DFT (PBEsol) run on UNI, neutral U vacancy in a sheet, 24-atom cell (remark: doubtful) finished: density of electronic states g(E) within roughly 0.4 eV on either side of the Fermi level = 1.377 states/eV per atom, spin polarization near EF = 88.84 %
r²SCAN+rVV10 run on cubic calcium metasilicate perovskite, cobalt dopant on a calcium site, 1 out of 7 finished: M_tot per cell = 3 μB, highest spin magnetic moment among all atomic sites = 2.739 μB